Computed values

| Compound | Symmetry | System | Theory | Remark | Result |
|---|---|---|---|---|---|
| SrAg2Si2 | I4/mmm | r2SCAN structure | r²SCAN+SOC + Boltzmann transport with a constant mean free path | the same calculation in r2SCAN missed its lab check; a component's sign depends on the scattering that is assumed | ordinary R_H at 295 K (H ∥ a, low-field limit, negative if electron-like) -0.696 ×10⁻¹⁰ m³/C; low-field ordinary Hall coefficient R_H at 295 K for B ∥ c 0.070 ×10⁻¹⁰ m³/C; low-field ordinary Hall constant at 295 K, averaged over field directions (positive if hole-like) -0.441 ×10⁻¹⁰ m³/C |
| CH3C(O)O(a) → CH2C(O)O(a) + H(a) on the Ru(10-11) facet | - | - | rev-vdW-DF2 | not checked against measurements | energy of reaction with all species adsorbed separately -0.15 eV |